First-principles data

Q: What does r²SCAN+rVV10 give for a surface Al atom (bonded to 6 O; 0.7 Å below the adsorbate-free surface's top heavy atom) beside the adsorbed product of the step Hf(NEtMe)4 → Hf(NEtMe)3* + NEtMe* on pristine (0001) facet of α-phase Al<sub>2</sub>O<sub>3</sub> (at a coverage of 0.73/nm²) (remark: the product may have lower forms)?
A: The distance from Al to its nearest bonded O neighbour is 1.73 Å and the largest bond length d(Al–O) is 2.24 Å.